First-principles data

Task: estimate the ωB97X-D3(BJ) result for the gas-phase protolysis Co(acac)2 + HI → Co(acac)I + Hacac (Hacac: acetylacetone (enol), acac: acetylacetonate).
Answer: length of the reacting Co–O bond in the first reactant 1.95 Å, MBO of the reacting Co–O bond in reactant 1 0.97, Hirshfeld partial charge on the Co atom of the first reactant 0.43 e, second reactant's reacting H–I bond length 1.61 Å and Mayer bond order (MBO) of the reactive H–I bond in the second reactant 0.99

Q: What does ωB97X-D3(BJ) give for the transition state of the gas-phase silylation Co(acac)2 + Si2H6 → Co(SiH3)(acac) + SiH3OC(CH3)(CHC(CH3)(O)) (quartet path; acac: acetylacetonate)?
A: The length of the breaking Co–O bond is 2.05 Å, the Mayer bond index of the breaking Co···O bond is 0.57, the breaking-bond distance r(Si–Si) is 2.68 Å, the Si-Si Mayer bond order (breaking bond) is 0.53, the distance between the Co and Si atoms of the bond being made is 2.45 Å and the Mayer bond order between the bond-forming Co and Si atoms is 0.59.